Calculated properties

| Compound | Space group | System | Functional | Remark | Result |
|---|---|---|---|---|---|
| orthorhombic ordered Cs0.75Rb0.25AuO | Imm2 | - | DFT-PBEsol | - | cell volume per atom 25.5 Å3/atom |
| orthorhombic ZnNi4O5 (001) | Immm | 21.9 Å thick layer | HSEsol | not the ground state | theoretical Eg 1.87 eV |